Calculated properties

Within DFT (r2SCAN), an O vacancy near the interface of GeO2 on Ge(110) (0.6 Å into the amorphous GeO2 from interface 1, at a site bonded to 2 Ge) (remark: one site in one model; one charge is only metastable; the same calculation in HSE06 missed its lab check) is found to have a transition level above valence band of Ge (+1/0) of -1.06 eV.